Simulation summary

Calculations on an O atom (bonded to 1 In and 2 Ga; 2.32 Å from the defect) at interstitial H (charge +1; as a hydroxyl; nearest metals Zn at 2.5 Å, Ga at 2.5 Å, In at 2.6 Å, In at 3.4 Å and In at 3.4 Å) in amorphous InGaZnO4 with HSE06 on r2SCAN geometries (remark: such values missed their lab check; a learned potential made the glass) yield a NQCC C_Q for ¹⁷O of 6.71 MHz.